First-principles data

- cubic RbKNaBi (#216): HSE06 electron effective mass m* 0.06 mₑ
- monoclinic ScGaAl2N4 (#6): mBJ electron effective mass m* 0.33 mₑ
- orthorhombic Ga3BP3Bi (#38): r2SCAN electron effective mass m* 0.19 mₑ
- orthorhombic AlGa3AsSb3 (#25): rMGGAC electron effective mass m* 0.20 mₑ